Crystal; Symmetry; Theory; Remark; Magnetic moment [μ_B/atom]
F₁₃H₇Li₆Mg₅Rb₄; Pmmm, #47; r2SCAN+rVV10; -; 0.00
Bi₁₂Br₄LaSr₁₅; P2, #3; r2SCAN+rVV10; the magnetic order is undecided; 0.03
B₂CTi₂; P6₃/mmc, #194; PBEsol; -; 0.00
BiLa₂NaSSe; R3m, #160; rev-vdW-DF2; -; 0.00
SbSiTe₃; R3̄, #148; r2SCAN+rVV10; -; 0.00
Cl₆F₈NbO₂Te₂V; Pm, #6; r2SCAN; -; 0.00
C₂NNb₃; P6₃/mmc, #194; r2SCAN; -; 0.00
Cu₄O₅W; I4̄, #82; r2SCAN+rVV10; -; 0.00
BiCa₅F₁₀LiS₂; I4mm, #107; r2SCAN+rVV10; -; 0.00
pyrochlore lutetium titanate; -; HSE06; -; 0.00
CdCs₃GaS₄; P2₁2₁2₁, #19; HSE06; -; 0.00
SrCu2Al2Si; Cmmm; PBEsol; -; 0.00
BaPbLa2Ga2O8; P21; r2SCAN; -; 0.00
InO₂Sc₃; Pmmn, #59; r2SCAN; -; 0.00
BrF₅Sr; P2₁/m, #11; PBE0; -; 0.00
KLaO₁₂Sn₂Te₂; P312, #149; r2SCAN; -; 0.00
HBO2; Pna21; r2SCAN; -; 0.00
double perovskite MgO₆Sr₂Te; I4/m, #87; PBE0; -; 0.00
CaCu₉Zn₄; I4/mcm, #140; r2SCAN; -; 0.00
O₆TaV₃; R3, #146; r2SCAN+U; -; 0.20
BiCd₂I₄Sb; P2/m, #10; r2SCAN+rVV10; -; 0.00
AgAl₂SbTe₂; I4̄m2, #119; r2SCAN+rVV10; -; 0.00
Ir₄La₂Si₃Ti; P4̄m2, #115; r2SCAN; -; 0.00
CaY5P2S4; C2/m; r2SCAN; -; 0.00
CaSnTe₂; Pm, #6; r2SCAN+rVV10; -; 0.00
La2Si2O7; Pnma; r2SCAN; -; 0.00
RuAl2; I4/mmm; r2SCAN; -; 0.00
Na2Li2Ca8BiSb3O4; Pmmm; r2SCAN+rVV10; -; 0.00
Ga₃RbS₅; P2₁/c, #14; r2SCAN+rVV10; -; 0.00
S₄Sn₅Te; Pnma, #62; r2SCAN; -; 0.00
NbReTa; I4mm, #107; PBEsol; -; 0.00
As₄BCuGeSi; I4̄, #82; HSE06; -; 0.00